Calculated properties

Bi1 Sb1 Se3, 2D sheet by r2SCAN+rVV10 → calculated band gap 0.86 eV